Computed values

According to DFT (PBEsol), SnTe2 in Fd-3m has an average DOS within approximately ±0.4 eV of the Fermi level of 0.652 states/eV per atom.